With RPBE on rescaled PBEsol geometries, we obtain for the B step (close-packed, with a triangular microfacet) on the Ti-ended (111) surface of TiN in Fm-3m (unreconstructed, one layer high, from the vicinal (221) surface with terraces 8.6 Å wide, lowest-energy edge termination in PBEsol at midway chemical potentials, whose least coordinated atom is Ti with 3 neighbours, with 0.67 more N atoms per period than the crystal and its terraces would have) (remark: such dipoles came out smaller than the few measured ones) a step dipole moment per period (positive if it lowers the work function) of 0.410 D.